| formula | space group | method | result | measured |
|---|---|---|---|---|
| cobalt vanadium sulfide (CoV2S4) | C2/m, #12 | r2SCAN | rms atomic displacement of cobalt per Cartesian direction at 0 K 0.048 Å; rms atomic displacement of vanadium per Cartesian direction at 0 K 0.042 Å; rms atomic displacement of sulfur per Cartesian direction at 0 K 0.047 Å | - |
| YbPdH3 | Pm-3m | r2SCAN | ωp 4.4 eV; vF,rms 0.58 ×10⁶ m/s; density of states at the Fermi level for both spins 0.22 per eV per atom; Eliashberg coupling constant λ 0.23; electron-phonon coupling parameter for transport 0.31; phonon energy at which the cumulative transport electron-phonon coupling reaches half its total 83 meV | - |
| niobium silicide (Nb3Si) | I-4, #82 | r2SCAN | calculated Eg 0.00 eV | Nb3Si (phase not stated): band gap 0 eV (a metal, no gap) |
| CH5FO4PSc | P212121 | r2SCAN+rVV10 | mean vibrational wavenumber of the Sc sublattice 299 cm⁻¹; mean vibrational wavenumber of the H sublattice 1621 cm⁻¹; mean vibrational wavenumber of the C sublattice 708 cm⁻¹; mean vibrational wavenumber of the P sublattice 609 cm⁻¹; mean vibrational wavenumber of the O sublattice 464 cm⁻¹; mean vibrational wavenumber of the F sublattice 294 cm⁻¹ | - |